## amorphous SiO2 film surface with an areal OH density of 4.1/nm², reaction O-H* + Ru(dmbd)(CO)3 → O-Ru(CO)3(dmbd·H)* (Ru(dmbd)(CO)3 = tricarbonyl(2,3-dimethylbutadiene)ruthenium) at a full inhibitor layer of acetic acid (bound by AcOH + OH* → C2H3O2* + H2O; 3.4 per nm²), lateral cell area 1.45 nm², under 10 Pa of gas
transition-state theory on ωB97M-V//r2SCAN+rVV10 results
remark: not checked against measurements; one patch of a glass that a learned potential made; the slab has a lower form; with estimated vibrations
lg(k/s⁻¹) for the reaction starting from the adsorbed state, 250 °C: -12.4

## Si(100)-(2×1), with one H on each dimer atom, reaction Si-H* + MoOCl4 → Si-MoOCl3* + HCl (ligand exchange on a hydrogen-ended surface), 1.18 nm² cell
RPBE//r2SCAN+rVV10 results
remark: not checked against measurements; a more strongly bound state lies off this path
adsorption energy prior to reaction, negative for binding: 0.29 eV

## reaction Cu(acac)2* → Cu(CH3C(O)CHC(CH2)O)(acac)* + H* on Al-terminated θ-CuAl2(001) precovered with 1.1 acac per nm², 1.83 nm² cell, acac: acetylacetonate
r2SCAN+rVV10//rev-vdW-DF2 results
remark: the same calculation in rev-vdW-DF2 missed its lab check on clean surfaces' barriers; the clean surface's value is doubtful
transition-state destabilization relative to the clean surface, both energies referenced to the gas (positive = less stable): -0.47 eV

## gas-phase dissociative electron attachment e⁻ + HfCp2(NH2) → HfCp2 + NH2⁻
r2SCAN-D4//ωB97X-D3(BJ) results
remark: not checked against measurements; a ground state's spin is unsure
0 K thermochemical limit for the reaction: 3.89 eV

## (Al, Ta) co-doped monoclinic Hf0.5Zr0.5O2 (P21/c) with 3.12% Al and 3.12% Ta on the cation sites, unstressed, disorder represented by a single Hf15Zr15AlTaO64 quasirandom cell
DFT-PBEsol results
remark: not checked against measurements
calculated electronic band gap (counting any defect levels): 3.55 eV

## aqueous cleavage of the B-O bond of B(OH)2-OPO(OH)2 (a cluster model of borophosphosilicate glass) by HF, 3 additional explicit H₂O, etchant at 1 mol L⁻¹, associative reaction path
LC-ωPBE-D3(BJ)/SMD//B3LYP-D4 results
remark: this method missed its lab check; the change with temperature is unreliable
decadic logarithm of the Eyring–Polanyi rate per bond in s⁻¹ at 80 °C with etchant at 1 mol dm⁻³: 7.4

## amorphous InGaZnO4, Ga atom (bonded to 5 O; 3.60 Å from the defect) at an O vacancy (charge 0; the missing O was bonded to 2 In, 1 Ga and 1 Zn; nearest metals In at 2.1 Å, Zn at 2.2 Å, In at 2.3 Å, Ga at 2.4 Å and Zn at 3.3 Å)
DFT-r2SCAN results
remark: not checked against measurements; a learned potential made the glass; with the core hole its sign may differ
Ga 1s binding energy shift in the initial-state approximation, relative to the Ga mean in the pristine film: -0.33 eV
defect-induced initial-state shift in the Ga 1s binding energy of the same atom: -0.01 eV

## C2H4 adsorbed on hydroxylated wurtzite ZnO(10-10), with 3.0 terminal OH, 3.0 bridging OH and 3.0 H2O per nm², coverage 0.75 per nm², intact
HSE06-D3//r2SCAN+rVV10 results
remark: not checked against measurements
binding energy to the surface (negative if bound): -0.33 eV

## Sc in place of Al at the 180° domain wall on (10-10) in wurtzite AlN, the zigzag inversion boundary IDB*, at +2% biaxial strain across the polar axis, charge 0, one defect per 93 Å² of wall
r2SCAN on r2SCAN+rVV10 geometries results
remark: not checked against measurements
defect–domain-wall binding energy (positive = attractive): 0.126 eV
absolute value of the defect energy difference between the two domains: 0.000 eV

## amorphous oxide with a metal composition of In:Ga:Zn = 2:1:1, O atom (of a hydroxyl; neighbours In at 2.20 Å (which has 5 O), In at 2.27 Å (6 O), In at 2.42 Å (6 O); H at 0.970 Å; 0.97 Å from the defect) at interstitial H (charge +1; as a hydroxyl; nearest metals In at 2.6 Å, In at 2.7 Å, In at 2.7 Å, Zn at 2.8 Å and Ga at 3.2 Å), broadening of 1 eV, energy axis shifted so the ZnO peak matches experiment
LAK with a full core hole on r2SCAN geometries results
remark: not checked against measurements; a learned potential made the glass
σ_peak (O K-edge absorption, 1st of 2 peaks): 1.40 Mb
O K-edge absorption cross section at the 2nd of 2 peaks: 0.82 Mb

## thermal atomic layer deposition of Ru on Ru(10-11) from RuO4 and N2H4, with RuO4 dosed first, doses: 10 Pa for 2 s then 100 Pa for 10 s, with 5 s purges
a mean-field microkinetic model on optB88-vdW//rev-vdW-DF2 (worse than guessing on published processes) results
remark: this model missed its lab check
minimum ALD-window substrate temperature (50–400 °C scanned): 150 °C
upper temperature limit of the ALD window (scanned from 50 to 400 °C): 400 °C

## polar orthorhombic (Pca21) ZrO2 with Sc on 3.12% of the cation sites and Nb on 3.12% of the cation sites, stress-free, one quasi-random Zr30ScNbO64 cell, single domain, axis 1 the long one and 3 along the polarization as counted from fluorite
r2SCAN+rVV10 results
electronic (clamped-ion) part of the piezoelectric coefficient e33: 0.66 C/m²
internal-strain term of e33: -2.33 C/m²
clamped-ion elastic constant C33: 424 GPa